r2SCAN+rVV10 with PBEsol's Born charges and ε∞ run on Ruddlesden-Popper Sr5Ti4O13 with 1 Ti replaced by Sn per 2 formula units, stress-free, space group C2, the ideal Ruddlesden-Popper cell's axes a ≤ b, single domain at 0 K and fixed strain (remark: this method missed its lab check; a very soft mode makes the permittivity uncertain along one axis; functionals disagree on whether it's polar) finished: smallest principal static dielectric constant ε_s,min = 48.8, middle eigenvalue of the static dielectric tensor = 269, highest principal value of the static permittivity tensor = 287
DFT (PBEsol) run on perovskite-type SrZrO3 co-doped on the Zr sublattice with 1 Ga and 1 Ta per 8 formula units, lowest-energy configuration found, zero stress, SG P-1, pseudocubic a ≤ b ≤ c, single-domain, 0 K, strain held fixed (remark: the same calculation in r2SCAN+rVV10 missed its lab check) finished: smallest principal static dielectric constant ε_s,min = 33.2, middle eigenvalue of the static dielectric tensor = 37.5, highest principal value of the static permittivity tensor = 50.3
r2SCAN+rVV10 with PBEsol's Born charges and ε∞ run on PbTiO3 (perovskite), (110) epilayer with 0% strain along both in-plane directions, space group P1, referred to pseudocubic axes a ≤ b, monodomain, constant strain, 0 K (remark: this method missed its lab check; the cell is polar, so this may be a frozen ferroelectric's response) finished: smallest principal static dielectric constant ε_s,min = 27.4, middle eigenvalue of the static dielectric tensor = 115, highest principal value of the static permittivity tensor = 410
DFT (PBEsol) run on Ruddlesden-Popper Sr4Ti3O10 with 2 Sr replaced by Ba per 2 formula units, lowest arrangement found, stress-free, space group Cm, the ideal Ruddlesden-Popper cell's axes a ≤ b, single domain at 0 K and fixed strain (remark: the same calculation in r2SCAN+rVV10 missed its lab check; a very soft mode makes the permittivity uncertain along one axis; functionals disagree over twofold along one direction; functionals disagree on whether it's polar; the cell is polar, so this may be a frozen ferroelectric's response) finished: smallest principal static dielectric constant ε_s,min = 43.3, middle eigenvalue of the static dielectric tensor = 437, highest principal value of the static permittivity tensor = 620
r2SCAN+rVV10 with PBEsol's Born charges and ε∞ run on rock-salt-structured MgO with Mg-site Be substitution (8 in 16 f.u.), monodomain at 0 K and constant strain, one unstressed quasi-random configuration, SG P1, pseudocubic lattice parameters a ≤ b ≤ c (remark: this method missed its lab check; the rock-salt cell is probably only metastable; the rock-salt cell is far from its ideal form; r2SCAN+rVV10 misses the rise in permittivity seen in real (Be,Mg)O films) finished: smallest principal static dielectric constant ε_s,min = 8.05, highest principal value of the static permittivity tensor = 9.72
DFT-LDA run on La-doped rutile TiO2 with 2 La replacing Ti and 1 O vacancy per 16 formula units, lowest-energy arrangement identified, unstressed, P1, a ≤ b in the ideal rutile setting, single-domain constant-strain response at 0 K (remark: the same calculation in r2SCAN+rVV10 missed its lab check; the rutile cell is partly reconstructed; the rutile cell can't hold a distortion that may lower it; the cell is polar, so this may be a frozen ferroelectric's response; undoped rutile TiO2 comes out much too soft) finished: smallest principal static dielectric constant ε_s,min = 41.4, highest principal value of the static permittivity tensor = 113
r2SCAN+rVV10 with PBEsol's Born charges and ε∞ run on anatase-structured TiO2–SiO2 ordered as a (100) superlattice, 2 and 1 cation planes in turn, stress-free, space group P1, the ideal anatase cell's axes, single domain at 0 K and fixed strain (remark: this method missed its lab check) finished: smallest principal static dielectric constant ε_s,min = 20.6, middle eigenvalue of the static dielectric tensor = 26.7, highest principal value of the static permittivity tensor = 34.5
r2SCAN+rVV10 with PBEsol's Born charges and ε∞ run on rocksalt-structured MgO/ZnO superlattice with (111) interfaces, alternating 2 and 2 cation layers, zero-stress cell, space group R-3m, pseudocubic axes a ≤ b ≤ c, single domain, 0 K, constant strain (remark: not checked against measurements; r2SCAN+rVV10 misses the rise in permittivity seen in real (Be,Mg)O films) finished: smallest principal static dielectric constant ε_s,min = 13.4, middle eigenvalue of the static dielectric tensor = 15.5, highest principal value of the static permittivity tensor = 15.5
r2SCAN+rVV10 with PBEsol's Born charges and ε∞ run on rutile TiO2 with 1 Y for Ti and 1 P for Ti in 16 formula units, lowest arrangement found, stress-free, space group P1, the ideal rutile cell's axes a ≤ b, single domain at 0 K and fixed strain (remark: this method missed its lab check; the rutile cell can't hold a distortion that may lower it; the cell is polar, so this may be a frozen ferroelectric's response; undoped rutile TiO2 comes out much too soft) finished: smallest principal static dielectric constant ε_s,min = 104, middle eigenvalue of the static dielectric tensor = 135, highest principal value of the static permittivity tensor = 223
DFT (PBEsol) run on perovskite BaTiO3 with 1 Sc for Ti and 1 Nb for Ti in 8 formula units, lowest arrangement found, stress-free, space group Cm, pseudocubic axes a ≤ b ≤ c, single domain at 0 K and fixed strain (remark: the same calculation in r2SCAN+rVV10 missed its lab check; the cell is polar, so this may be a frozen ferroelectric's response) finished: smallest principal static dielectric constant ε_s,min = 31.9, middle eigenvalue of the static dielectric tensor = 74.4, highest principal value of the static permittivity tensor = 90.6
r2SCAN+rVV10 with PBEsol's Born charges and ε∞ run on perovskite BaTiO3 with 2 In for Ti and 1 O vacancy in 8 formula units, lowest arrangement found, stress-free, space group P1, pseudocubic axes a ≤ b ≤ c, single domain at 0 K and fixed strain (remark: this method missed its lab check) finished: smallest principal static dielectric constant ε_s,min = 24.6, middle eigenvalue of the static dielectric tensor = 30.0, highest principal value of the static permittivity tensor = 30.9
DFT (PBEsol) run on perovskite SrHfO3 with 1 W for Hf and 1 Sr vacancy in 8 formula units, lowest arrangement found, stress-free, space group P1, pseudocubic axes a ≤ b ≤ c, single domain at 0 K and fixed strain (remark: the same calculation in r2SCAN+rVV10 missed its lab check; the cell is polar, so this may be a frozen ferroelectric's response) finished: smallest principal static dielectric constant ε_s,min = 31.9, middle eigenvalue of the static dielectric tensor = 40.9, highest principal value of the static permittivity tensor = 44.3
DFT (PBEsol) run on perovskite BaTiO3:K with 2 K on Ba sites and 1 O vacancy in a 8-formula-unit supercell, Cm symmetry, lowest in energy of the configurations tested, zero-stress cell, axes a_pc ≤ b_pc ≤ c_pc, single domain at constant strain and 0 K (remark: the same calculation in r2SCAN+rVV10 missed its lab check; the cell is polar, so this may be a frozen ferroelectric's response) finished: smallest principal static dielectric constant ε_s,min = 23.4, middle eigenvalue of the static dielectric tensor = 48.6, highest principal value of the static permittivity tensor = 66.4
DFT-LDA run on perovskite SrTiO3 with 4 Ca for Sr and 4 Hf for Ti in 8 formula units, one quasi-random cell, stress-free, space group P1, pseudocubic axes a ≤ b ≤ c, single domain at 0 K and fixed strain (remark: the same calculation in r2SCAN+rVV10 missed its lab check; the perovskite cell's tilts and polarity may come from its cation order; the cell is polar, so this may be a frozen ferroelectric's response; omits the quantum motion that keeps real SrTiO3 non-polar) finished: smallest principal static dielectric constant ε_s,min = 45.1, middle eigenvalue of the static dielectric tensor = 50.0, highest principal value of the static permittivity tensor = 86.7
r2SCAN+rVV10 with PBEsol's Born charges and ε∞ run on (Mg, Sb) co-doped rutile TiO2 with 1 Mg and 2 Sb on Ti sites in 16 formula units, single-domain Cm phase, lowest-energy configuration sampled, clamped at its stress-free lattice, 0 K, parent rutile axes ordered a ≤ b (remark: this method missed its lab check; the rutile cell can't hold a distortion that may lower it; a very soft mode makes the permittivity uncertain along one axis; functionals disagree on whether it's polar; the cell is polar, so this may be a frozen ferroelectric's response; its symmetry isn't settled; undoped rutile TiO2 comes out much too soft) finished: smallest principal static dielectric constant ε_s,min = 489, middle eigenvalue of the static dielectric tensor = 700, lower bound on the highest principal static permittivity = 1600
DFT-LDA run on a (111) superlattice of rock-salt SrO and BaO, 3 and 1 cation planes in turn, stress-free, space group R-3m, pseudocubic axes a ≤ b ≤ c, single domain at 0 K and fixed strain (remark: not checked against measurements) finished: smallest principal static dielectric constant ε_s,min = 24.0, middle eigenvalue of the static dielectric tensor = 26.2, highest principal value of the static permittivity tensor = 26.2
DFT (PBEsol) run on perovskite BaZrO3 with 1 In for Zr and 1 Nb for Zr in 8 formula units, lowest arrangement found, stress-free, space group P-1, pseudocubic axes a ≤ b ≤ c, single domain at 0 K and fixed strain (remark: the same calculation in r2SCAN+rVV10 missed its lab check; its symmetry isn't settled) finished: smallest principal static dielectric constant ε_s,min = 50.8, middle eigenvalue of the static dielectric tensor = 77.5, highest principal value of the static permittivity tensor = 87.3
r2SCAN+rVV10 with PBEsol's Born charges and ε∞ run on perovskite SrTiO3 with 2 Na for Sr and 2 Ta for Ti in 8 formula units, one quasi-random cell, stress-free, space group Cm, pseudocubic axes a ≤ b ≤ c, single domain at 0 K and fixed strain (remark: this method missed its lab check; a very soft mode makes the permittivity uncertain along one axis; the cell is polar, so this may be a frozen ferroelectric's response; its force constants are noisier than usual; omits the quantum motion that keeps real SrTiO3 non-polar) finished: smallest principal static dielectric constant ε_s,min = 60.5, middle eigenvalue of the static dielectric tensor = 81.9, highest principal value of the static permittivity tensor = 129
r2SCAN+rVV10 with PBEsol's Born charges and ε∞ run on anatase-structured TiO2–ZrO2 ordered as a (001) superlattice, period of 2 and 1 cation planes, stress-free, C2/c, ideal anatase frame with a ≤ b, single domain, 0 K, clamped cell (remark: this method missed its lab check) finished: smallest principal static dielectric constant ε_s,min = 19.5, middle eigenvalue of the static dielectric tensor = 41.7, highest principal value of the static permittivity tensor = 47.4
DFT-LDA run on perovskite-type BaZrO3 co-doped on the Zr sublattice with 1 Mg and 1 W per 8 formula units, lowest-energy configuration found, zero stress, SG C2/m, pseudocubic a ≤ b ≤ c, single-domain, 0 K, strain held fixed (remark: the same calculation in r2SCAN+rVV10 missed its lab check) finished: smallest principal static dielectric constant ε_s,min = 45.1, middle eigenvalue of the static dielectric tensor = 69.4, highest principal value of the static permittivity tensor = 79.3